amorphous InGaZnO4 (cooled at 270 K/ps), O atom (bonded to 1 In, 1 Ga and 1 Zn at 1.81 to 2.14 Å), defect-free, quenched sample 6
functional: LAK on r2SCAN geometries
remark: such values missed their lab check; a learned potential made the glass
NQCC C_Q for ¹⁷O: -3.78 MHz